DFT results

* cobalt (Co) (P6_3/mmc, no. 194), (40-41) surface plane, vicinal, unreconstructed, terrace plane: (10-10), terrace termination: short d_12, edge termination: 2nd lowest PBEsol energy, min. CN: 6 (Co): DFT (PBEsol) (remark: not checked against measurements) work function 4.62 eV [expt.: Co (phase not stated): work function 5 eV (typical literature value)]